Formula & Symmetry & System & Method & Result \\
\hline
Cu$_{4}$Ag$_{3}$Pt & Pmm2, no. 25 & +0.75% biaxial strain parallel to (010) & EAM (force field) & E$_{strain}$ 0.481 meV per atom; mean biaxial stress (tension positive) 0.698 GPa \\
Sn$_{3}$Cu$_{2}$Au & P6$_{3}$/mmc, no. 194 & - & PBEsol & density of states within about 0.4 eV of the Fermi energy 0.328 states/eV per atom \\